DFT results

r2SCAN meta-GGA run on Sc6CuSb2 (P-62m) finished: R at λ = 450 nm = 37 %, R at λ = 550 nm = 40 %, R at λ = 633 nm = 43 %, R at λ = 650 nm = 45 %
r2SCAN meta-GGA run on ZrOsAs (P-62m) finished: electron occupation of the 4d subshell per zirconium atom = 3.2, band center ε_4d − E_F of occupied Zr states = -3.08 eV, electron occupation of the 5d subshell per osmium atom = 7.1, band center ε_5d − E_F of occupied Os states = -2.91 eV, electron occupation of the 4s subshell per arsenic atom = 1.5, band center ε_4s − E_F of occupied As states = -12.96 eV
HSE06 hybrid DFT run on Mn2Si(P2O7)2 (C2/c) finished: theoretical bandgap energy = 5.46 eV
r2SCAN meta-GGA run on CaIrGa3Al (Pmma) finished: Ca 3d contribution to N(E_F) in states per eV per Ca atom = 0.17, Ir 5d contribution to N(E_F) in states per eV per Ir atom = 0.20, Ga 4s contribution to N(E_F) in states per eV per Ga atom = 0.017, Ga 4p contribution to N(E_F) in states per eV per Ga atom = 0.21, Al 3p contribution to N(E_F) in states per eV per Al atom = 0.11
r2SCAN meta-GGA run on L12-ordered CoNi3 finished: formation energy from the elements = 0.02 eV/atom
r2SCAN meta-GGA run on PdPtAgGa (P4mm) finished: bulk elastic modulus = 160 GPa
r2SCAN meta-GGA run on CuMnTeS (R3m) finished: S quadrupolar coupling constant C_Q (absolute value) = 2.08 MHz, highest ν_NQR(S) = 1.05 MHz
r2SCAN+U+rVV10 shifted to the HSE06 gap run on Cs2Ag2MnBr6 (R-3m) finished: long-wavelength refractive index = 1.89, clamped-ion dielectric permittivity ε(∞) = 3.59, n(589 nm) = 1.96, long-wavelength refractive-index anisotropy = 0.079, birefringence at 589 nm = 0.103, ν_d = 16
r2SCAN meta-GGA run on Mn4C (Pm-3m) finished: elastic stiffness constant C11 = 253 GPa, elastic stiffness constant C12 = 28.0 GPa, elastic stiffness constant C44 = 82.8 GPa
r2SCAN+rVV10 run on C14H14O2S2 (P-1) finished: elastic stiffness constant C44 = 7.8 GPa, elastic stiffness constant C55 = 11.1 GPa, elastic stiffness constant C66 = 7.0 GPa, elastic stiffness constant C14 = 4.6 GPa, elastic stiffness constant C15 = 3.1 GPa, elastic stiffness constant C16 = 4.0 GPa
r2SCAN meta-GGA run on Ba3Ag2Au4 (C2/m) finished: density of states at the Fermi level = 0.31 per eV per atom
r2SCAN meta-GGA run on Ba4Pd2O (I4/mmm) finished: modulus of elasticity in shear = 14.2 GPa, Young's modulus E = 37.7 GPa, Poisson's ratio (μ) = 0.32, density ρ = 5.75 g/cm3, bulk modulus B = 35.4 GPa, universal anisotropy = 0.26
r2SCAN meta-GGA run on MgNiB4 (Pbam) finished: σ_abs/V for a small spherical nanoparticle in water at λ = 400–700 nm = 15 μm²/μm³, σ_abs/V for a small spherical nanoparticle in water at λ = 700–1350 nm = 8.1 μm²/μm³
r2SCAN meta-GGA run on CeLuCu2O2Te2 (P4mm) finished: V/N = 19.0 Å³ per atom
r2SCAN meta-GGA run on Sc3Al (P63/mmc) finished: real part of the dielectric function at 633 nm = -3.8, imaginary part of the dielectric constant at a wavelength of 633 nm = 18
HSE06 hybrid DFT run on Cu3GeCl2F6 (C2/m) finished: theoretical bandgap energy = 0.00 eV